Computed values

At the r2SCAN level, FrBaF<sub>3</sub> (space group R3c) shows a lowest q = 0 optical phonon frequency ν<sub>opt</sub> (minus sign if imaginary) of 28.61 cm⁻¹.

At the r2SCAN level, Sn<sub>2</sub>Si<sub>3</sub>C<sub>4</sub>Ge (space group R3m) (at 6 GPa) shows a lowest q = 0 optical phonon frequency ν<sub>opt</sub> (minus sign if imaginary) of 67.63 cm⁻¹.

At the MACE-MPA-0 (machine-learned potential) level, MgZrIrCo (space group F-43m) (-1.5% biaxial strain in the (110) plane) shows a lowest q = 0 optical phonon frequency ν<sub>opt</sub> (minus sign if imaginary) of 163.7 cm⁻¹.

According to MACE-MPA-0 (machine-learned potential), LiAgTa<sub>2</sub>Se<sub>6</sub> (space group R3) has a lowest q = 0 optical phonon frequency ν<sub>opt</sub> (minus sign if imaginary) of 26.70 cm⁻¹.